Calculated properties

* tetragonal TaCoNi2 (100) surface [I-4m2], 7.2 Å thick layer: r2SCAN electronic density of states near the Fermi level (within about 0.2 eV) 1.030 states/eV per atom
* HfZrCuSi4 [Cmcm], (001) surface, 5.5 Å film: HSE06 electronic density of states near the Fermi level (within about 0.2 eV) 0.413 states/eV per atom
* monoclinic FeCr2S4 (010) surface [C2/m], 7.8 Å thick layer: SCAN+rVV10 electronic density of states near the Fermi level (within about 0.2 eV) 0.331 states/eV per atom, degree of spin polarisation around E_F 18.80 %, largest atomic spin magnetic moment 2.675 Bohr magnetons
* tetragonal Mg4GaSn5 (110) surface [P4/mmm], 7.1 Å thick layer: PBEsol electronic density of states near the Fermi level (within about 0.2 eV) 0.484 states/eV per atom
* tetragonal BaScSi (100) surface [P4/nmm], 9.5 Å thick layer: WC electronic density of states near the Fermi level (within about 0.2 eV) 1.234 states/eV per atom
* Y3Co2, (0001)-oriented slab, ~12 Å thick: vdW-DF-cx+U+SOC electronic density of states near the Fermi level (within about 0.2 eV) 0.731 states/eV per atom
* tetragonal ZrAg2In (110) surface [P4mm], 4.5 Å thick layer: r2SCAN electronic density of states near the Fermi level (within about 0.2 eV) 0.856 states/eV per atom
* AuNiBi2 [P-3m1], (10-10) surface, 3.8 Å film: HSEsol+SOC electronic density of states near the Fermi level (within about 0.2 eV) 0.181 states/eV per atom
* tetragonal RhPdZnGa [P4mm]: r2SCAN+rVV10 electronic density of states near the Fermi level (within about 0.2 eV) 0.304 states/eV per atom, Fermi velocity averaged over the Fermi surface 6.219 10⁵ m/s
* BaPdCuSb2 [P4/nmm]: HSE06 (remark: doubtful) electronic density of states near the Fermi level (within about 0.2 eV) 0.302 states/eV per atom
* AuAg [P-3m1], (0001) surface, 9.5 Å film: LDA (VWN) electronic density of states near the Fermi level (within about 0.2 eV) 0.286 states/eV per atom
* tetragonal RhSn4 (110) surface [I41/acd], 6.6 Å thick layer: HSE06 electronic density of states near the Fermi level (within about 0.2 eV) 0.462 states/eV per atom
* cubic MnPtCuAl (110) surface [F-43m], 6.4 Å thick layer: PBEsol electronic density of states near the Fermi level (within about 0.2 eV) 0.456 states/eV per atom, degree of spin polarisation around E_F -10.59 %, largest atomic spin magnetic moment 3.916 Bohr magnetons
* Ag9Cu [P4/mmm], (101) surface, 11.3 Å film: HSE06 electronic density of states near the Fermi level (within about 0.2 eV) 0.236 states/eV per atom
* Y5InTe4, (001)-oriented slab, with a thickness of about 9 Å, orientation given in the ordered crystal's own axes: r2SCAN electronic density of states near the Fermi level (within about 0.2 eV) 0.375 states/eV per atom
* monoclinic HfPdSi (010) surface [P21/m], 7.8 Å thick layer: HSE06 electronic density of states near the Fermi level (within about 0.2 eV) 0.336 states/eV per atom
* cubic TmIn3 [Pm-3m]: LDA+U+SOC electronic density of states near the Fermi level (within about 0.2 eV) 0.408 states/eV per atom, largest atomic spin magnetic moment 0.739 Bohr magnetons, maximum on-site orbital magnetic moment (absolute value) 1.540 Bohr magnetons
* tetragonal Sc4CoNi3 (110) surface [P4/mmm], 4.4 Å thick layer: r2SCAN electronic density of states near the Fermi level (within about 0.2 eV) 0.834 states/eV per atom, degree of spin polarisation around E_F -17.49 %, largest atomic spin magnetic moment 1.187 Bohr magnetons
* orthorhombic CoGe [Pnma]: MGGAC electronic density of states near the Fermi level (within about 0.2 eV) 0.714 states/eV per atom
* tetragonal Ir4CuGa3 (100) surface [I4/mmm], 8.5 Å thick layer: HISS electronic density of states near the Fermi level (within about 0.2 eV) 0.305 states/eV per atom
* monoclinic TaMn2S6 [C2/m], nanosheet, number of layers: 1: r2SCAN electronic density of states near the Fermi level (within about 0.2 eV) 0.357 states/eV per atom, degree of spin polarisation around E_F -58.91 %, largest atomic spin magnetic moment 2.822 Bohr magnetons
* tetragonal Sr5Ca (101) surface [P4/mmm], 13.2 Å thick layer: PBEsol electronic density of states near the Fermi level (within about 0.2 eV) 1.332 states/eV per atom
* Mg2Sc3Pd4, (0001)-oriented slab, about 9 Å thick, orientation given in the ordered crystal's axes, with zirconium in place of the outermost scandium: SOGGA electronic density of states near the Fermi level (within about 0.2 eV) 0.923 states/eV per atom
* monoclinic Au3Sn2Bi (010) surface [P21/m], 6.3 Å thick layer: HSE06 (remark: doubtful) electronic density of states near the Fermi level (within about 0.2 eV) 0.355 states/eV per atom